güggenite (Cu₂MgO₃), (0 1 0) slab, thickness t = 4.7 Å by r²SCAN → density of states within about 0.2 eV of the Fermi level 0.937 states/eV per atom
Zr4CN3 (P4/mmm), (110) surface, 11.5 Å film by HSEsol → density of states within about 0.2 eV of the Fermi level 0.299 states/eV per atom
Al₄IrRh, (010) thin film, roughly 7 angstroms thick, using the ordered phase's crystallographic axes, outermost aluminum atoms replaced by cobalt by LDA → density of states within about 0.2 eV of the Fermi level 1.158 states/eV per atom, largest spin moment on one atom 1.638 μB
PdSe₂Zr₆ (P6̄2m, #189), (101̄0) slab, thickness t = 19.3 Å by HSE06 → density of states within about 0.2 eV of the Fermi level 0.605 states/eV per atom
Pd₂Te₃ (R3̄c, #167) by HSE06 → density of states within about 0.2 eV of the Fermi level 0.403 states/eV per atom
ordered Mg₀.₈Zn₀.₂Y (P4/mmm, #123), (1 0 1) slab, thickness t = 10.8 Å by HSE06 → density of states within about 0.2 eV of the Fermi level 0.832 states/eV per atom
Au₂InZr₃ (P4/mmm, #123) by HSEsol → density of states within about 0.2 eV of the Fermi level 0.734 states/eV per atom
PdNi3GeSi (P3m1), (11-20) surface, 7.9 Å film by r²SCAN → density of states within about 0.2 eV of the Fermi level 0.591 states/eV per atom
Ir₂Ni (Pnma, #62), (0 0 1) slab, thickness t = 11.8 Å by HSE06 → density of states within about 0.2 eV of the Fermi level 0.998 states/eV per atom
Pd₅Sn, (110) thin film, ≈9-Å-thick layer, film plane {111} in the underlying cubic frame, outermost Pd exchanged for Cu by HSEsol → density of states within about 0.2 eV of the Fermi level 0.264 states/eV per atom
HfPo (Fm3̄m, #225), (0 0 1) slab, thickness t = 8.9 Å by GAM (remark: doubtful) → density of states within about 0.2 eV of the Fermi level 1.380 states/eV per atom
AgSnY, (101̄0) thin film, around 8 angstroms thick, outermost silver swapped out for cadmium by vdW-DF-C09 → density of states within about 0.2 eV of the Fermi level 0.723 states/eV per atom